DFT results

Within r2SCAN+rVV10, HfTiSe4 (space group P2/m) (remark: has imaginary modes) is found to have a most negative phonon frequency of -35 cm-1.

Within r2SCAN+rVV10, SbOF (space group Pnma) (remark: has imaginary modes) is found to have a most negative phonon frequency of -92 cm-1 and a max. phonon frequency of 721 cm-1.